DFT results

formula & space group & case & method & result \\
\hline
wurtzite GaN & P6$_{3}$mc & Ag-on-Ga substitution (Ag$_{Ga}$), charge +1, spin 3/2, about C3v symmetry, nucleus: Ga with 4 N at 1.93 to 1.96 Å, 3.24 Å from the atom with the most spin, mean of 3 alike & HSE06 & e²qQ/h for ⁶⁹Ga 11.9 MHz; asymmetry of the EFG tensor 0.39; net unpaired spin inside the atomic Voronoi polyhedron -0.001 electrons; s-projected spin magnetization within the atom's PAW sphere -0.004 electrons; p-projected spin magnetization within the atom's PAW sphere -0.005 electrons; N$_{d}$↑ − N$_{d}$↓ in the atom's PAW sphere 0.008 electrons \\
beta-Ga$_{2}$O$_{3}$ & - & Li–Zn defect pair (Li$_{Ga}$–Zn$_{Ga}$), charge 0, spin 1/2, on the Ga site with 4 O at a mean 1.84 Å and the Ga site with 4 O at a mean 1.84 Å, about C1 symmetry, nucleus: Ga with 6 O at 1.94 to 2.09 Å, 1.98 Å from the atom with the most spin & DD-PBE0 on HSE06 geometries & e²qQ/h for ⁶⁹Ga 11.5 MHz; net unpaired spin inside the atomic Voronoi polyhedron -0.005 electrons \\